First-principles data

Crystal; Method; Single-crystal elastic constant C11 [GPa]; Single-crystal elastic constant C12 [GPa]; Single-crystal elastic constant C44 [GPa]
elpasolite K2NaLuF6; r2SCAN; 95.2; 18.4; 17.7